Calculated properties

SiOCH, modeled as methylated amorphous SiO2 with 2.8 Si-CH3 and 1.4 OH per nm², reaction CHO2* + H2 → HCOOH + H* at a full inhibitor layer of HCOOH (bound by HCOOH + OH* → CHO2* + H2O; 1.4 per nm²), 1.45 nm² surface unit cell | r2SCAN+rVV10 (remark: one patch of a glass that a learned potential made; the slab may have a lower form) | partial charge of the reacting Si atom at the transition state from Bader analysis: 3.30 e
(0001)-oriented beta-Si3N4 with surface concentrations of 6.0 NH2/nm2 and 6.0 NH/nm2, reaction N-SiH2(NEt2)* + NH2 → N-SiH(NEt2)* + NH3 (hydrogen abstraction by a radical; following N-H* + SiH2(NEt2)2 → N-SiH2(NEt2)* + HNEt2; the grafted Si is bonded to one NH of the surface), 1.50 nm² surface cell | r2SCAN+rVV10 (remark: charges from the smooth valence density) | Bader charge Q_B (reacting Si, TS): 2.81 e | Bader charge Q_B (reacting H, TS): -0.50 e | Bader charge Q_B (reacting N, TS): -0.94 e